[rev-vdW-DF2] TiCl4 adsorbed on Si/Ti-terminated C54-TiSi2(131) (axes a < b < c): d_min(Ti–Si), adsorbate Ti to surface Si = 2.50 angstrom, shortest bond from adsorbate Ti to surface Ti = 3.01 angstrom, d_min(Cl–Ti), adsorbate Cl to surface Ti = 2.40 angstrom, d_min(Cl–Si), adsorbate Cl to surface Si = 2.48 angstrom, longest Ti-Cl bond length in the adsorbate = 2.83 angstrom
[rev-vdW-DF2] Ti(CH3NCH2) on Si/Ti-terminated Ti5Si3(0001): d_min(Ti–Si), adsorbate Ti to surface Si = 2.52 angstrom, shortest bond from adsorbate Ti to surface Ti = 2.58 angstrom, d_min(C–Ti), adsorbate C to surface Ti = 2.28 angstrom, d_min(H–Ti), adsorbate H to surface Ti = 2.13 angstrom, d_min(N–Ti), adsorbate N to surface Ti = 2.12 angstrom, longest C-H bond length in the adsorbate = 1.13 angstrom
[rev-vdW-DF2] Ti(CH3)Cp adsorbed on Si-terminated TiSi(210) (axes b < c < a): d_min(Ti–Si), adsorbate Ti to surface Si = 2.45 angstrom, shortest bond from adsorbate Ti to surface Ti = 2.88 angstrom, d_min(C–Ti), adsorbate C to surface Ti = 2.35 angstrom, d_min(H–Ti), adsorbate H to surface Ti = 2.08 angstrom, longest Ti-C bond length in the adsorbate = 2.40 angstrom, length of the longest C-C bond within the adsorbed species = 1.43 angstrom